r²SCAN predicts that the zirconium titanium tantalum nitride ZrTi<sub>2</sub>TaN<sub>4</sub> in P2/m, No. 10 has a colour CIELAB (L*) of 93, a colour CIELAB (a*) of -2, a colour CIELAB (b*) of 16 and a colour CIELAB (C*) of 17.
r²SCAN predicts that FePt<sub>2</sub>Be intermetallic in P4/mmm, No. 123 has a permittivity at 633 nm (ε1) of -0.42 and a permittivity at 633 nm (ε2) of 21.
r²SCAN gives Pd<sub>3</sub>InSn<sub>2</sub> intermetallic in P2<sub>1</sub>/m, No. 11 a plasma frequency of 5.66 eV, a rms Fermi velocity of 9.48 ×10⁵ m/s, a resistivity times mean free path of 15.3 ×10⁻¹⁶ Ω m², a lowest plasma frequency of 3.23 eV, a highest plasma frequency of 7.01 eV and a resistivity times mean free path along best axis of 10.1 ×10⁻¹⁶ Ω m².
r²SCAN gives the silver palladium zirconium fluoride AgPdZr<sub>2</sub>F<sub>11</sub> in C2/m, No. 12 a largest spin moment within a sphere of 1.47 μB.
r2SCAN+rVV10 gives Sr<sub>2</sub>CoIr intermetallic in R3m, No. 160 a nearest neighbours (Co–Ir) of 2.37 Å, a nearest neighbours (Sr–Co) of 3.18 Å and a nearest neighbours (Sr–Ir) of 3.18 Å.
r²SCAN predicts that Ta6Nb5W in Immm has an elastic constant (C44) of 49.7 GPa, an elastic constant (C55) of 64.1 GPa and an elastic constant (C66) of 48.1 GPa.
r2SCAN+U predicts that γ-V<sub>2</sub>LiO<sub>5</sub> has an energy above hull of 20 meV/atom and a density of 3.39 g/cm³.
r2SCAN shifted to the HSE06 gap with spin–orbit coupling gives low-temperature monoclinic BiPO<sub>4</sub> a refractive index at 589 nm (nearly perpendicular to the ab plane) of 2.08, a refractive index at 589 nm (along b) of 2.09 and a refractive index at 589 nm (at 5° from a) of 2.13.
r2SCAN+rVV10 gives USc2Cs2Te6 in No. 12 a mean electron mass of 7.00 electron masses.
r2SCAN+rVV10 predicts that the tantalum iridium selenide Ta<sub>2</sub>IrSe<sub>6</sub> in C2/m, No. 12 has a mean interband ε2 from 800 to 2500 nm of 4.2.
r²SCAN gives Mn<sub>3</sub>Pd<sub>4</sub>Cu intermetallic in Fmmm, No. 69 a shear modulus of 65.6 GPa, a Young's modulus of 172 GPa, a Poisson ratio of 0.31, a density of 9.45 g/cm³, a hydrostatic bulk modulus of 148 GPa and a universal anisotropy index of 1.1.
r²SCAN gives BaMgCuSn<sub>2</sub> intermetallic in I-4m2, No. 119 a nearest neighbours (Cu–Sn) of 2.80 Å, a nearest neighbours (Mg–Sn) of 2.80 Å and a nearest neighbours (Ba–Sn) of 3.65 Å.
r²SCAN predicts that CaPt<sub>2</sub>Zn<sub>4</sub> intermetallic in P4<sub>2</sub>/mnm, No. 136 has a computed band gap with spin-orbit coupling of 0.00 eV.
r2SCAN+rVV10 gives GaGeSbSe in P3m1, No. 156 a nearest neighbours (Ga–Ge) of 2.42 Å, a nearest neighbours (Ga–Se) of 2.51 Å and a nearest neighbours (Ge–Sb) of 2.61 Å.
r2SCAN+U predicts that CoCO<sub>3</sub> in Cmcm, No. 63 has an elastic constant (C11) of 154 GPa, an elastic constant (C12) of 86.8 GPa, an elastic constant (C13) of 65.7 GPa, an elastic constant (C22) of 208 GPa, an elastic constant (C23) of 113 GPa and an elastic constant (C33) of 208 GPa.
r2SCAN+rVV10 gives LiGa(BO<sub>3</sub>)(OH)·H<sub>2</sub>O in Cc, No. 9 a nearest neighbours (H–O) of 0.98 Å, a nearest neighbours (B–O) of 1.37 Å, a nearest neighbours (Ga–O) of 1.83 Å and a nearest neighbours (Li–O) of 1.89 Å.
r²SCAN gives the titanium tantalum phosphide TiTaP in Pnma, No. 62 a field gradient Vzz (Ti) of -1.26 ×10²¹ V/m², a field gradient's asymmetry (Ti) of 0.70, a quadrupole coupling size (Ti) of 7.55 MHz, a highest NQR line (Ti) of 1.53 MHz, a field gradient Vzz (Ta) of -10.7 ×10²¹ V/m² and a field gradient's asymmetry (Ta) of 0.33.
r2SCAN+U predicts that BaMnPuO6 in P-31c has an energy above hull of 78 meV/atom and a density of 6.30 g/cm³.
HSE gives Co<sub>6</sub>Ba<sub>6</sub>O<sub>16</sub>F in Cm, No. 8 a computed band gap of 1.93 eV.
r²SCAN gives Sr7Sn3O2 in Cmmm an energy of formation of -1.45 eV per atom.
r²SCAN predicts that Ag<sub>3</sub>Au<sub>12</sub>Sn intermetallic in P4/mmm, No. 123 has an electrons per atom (filled shells, Ag 4d) of 9.9, a band centre from the Fermi level (filled shells, Ag 4d) of -4.54 eV, an electrons per atom (filled shells, Au 5d) of 9.8, a band centre from the Fermi level (filled shells, Au 5d) of -4.37 eV, an electrons per atom (filled shells, Sn 5s) of 1.7 and a band centre from the Fermi level (filled shells, Sn 5s) of -7.33 eV.
r²SCAN predicts that the nickel iridium palladium silicide Ni<sub>2</sub>IrPdSi<sub>2</sub> in P4mm, No. 99 has a quadrupole coupling size (Pd) of 77.9 MHz and a highest NQR line (Pd) of 23.4 MHz.
r2SCAN+rVV10 predicts that the rubidium thallium gallium bromide Rb<sub>2</sub>TlGaBr<sub>4</sub> in P2/m, No. 10 has a band centre from the valence band top (filled shells, Ga 4s) of -2.73 eV, an electrons per atom (filled shells, Ga 4p) of 0.8, an electrons per atom (filled shells, Br 4p) of 5.6 and a band centre from the valence band top (filled shells, Br 4p) of -1.50 eV.
HSE gives the lithium scandium iodide Li<sub>3</sub>ScI<sub>6</sub> in C2, No. 5 a computed least direct gap of 3.43 eV, a computed band gap with spin-orbit coupling of 3.00 eV and a computed least direct gap with spin-orbit coupling of 3.15 eV.
r2SCAN shifted to the HSE06 gap gives the thallium cerium niobium oxide TlCeNbO<sub>5</sub> in C2/c, No. 15 a refractive index at 589 nm (nearly perpendicular to the bc plane) of 2.03, a refractive index at 589 nm (along b) of 2.10 and a refractive index at 589 nm (at 4° from c) of 2.17.
r²SCAN gives Ba2CuIn7 in P-4m2 a mean Bader basin volume (Ba) of 29.5 Å³, a mean Bader basin volume (Cu) of 22.2 Å³ and a mean Bader basin volume (In) of 29.2 Å³.
r²SCAN gives YZrO3 in C2 an energy above hull of 87 meV/atom, a cohesive energy of 7.24 eV/atom and a density of 5.48 g/cm³.
HSE predicts that the tin niobium sulfide SnNbS<sub>2</sub> in P6<sub>3</sub>/mmc, No. 194 has a computed band gap with spin-orbit coupling of 0.00 eV.
r²SCAN gives Y<sub>2</sub>AgAl<sub>3</sub> intermetallic in Cm, No. 8 a resistivity times mean free path along worst axis of 25.7 ×10⁻¹⁶ Ω m² and a spin polarisation of current of 23 %.
r2SCAN+rVV10 predicts that C<sub>10</sub>H<sub>15</sub>Cl in P-1, No. 2 has a bulk over shear modulus of 2.28, a longitudinal sound speed of 3.56 km/s, a transverse sound speed of 1.88 km/s, a mean sound speed of 2.10 km/s, a Debye temperature of 313 K and a minimum lattice thermal conductivity of 1.0 W/(m K).
r²SCAN predicts that ZnSr<sub>2</sub>SbO<sub>6</sub> in I4/m, No. 87 has an energy of formation of -2.17 eV per atom.
r²SCAN gives Rh<sub>4</sub>Pt<sub>3</sub> intermetallic in Imm2, No. 44 an energy of formation of -0.02 eV per atom.